First-principles data

r²SCAN+U+rVV10 run on β′-MoO₃ (space group P2₁/c), (010) face finished: surface energy = 0.5 J/m2
r2SCAN run on TiRh3Ir8 (space group P-3m1) finished: magnetic moment = 0.0 μB/atom
r2SCAN run on FeMoN₂ (space group P6₃mc) finished: shear modulus = 114 GPa, Young's modulus = 302 GPa
r2SCAN run on HgCdZn2Ti9N8 (space group P2/m) finished: density = 6.81 g/cm³, energy above competing phases = 17 meV/atom, cohesive energy = 5.56 eV/atom, states at Fermi level = 0.45 per eV per atom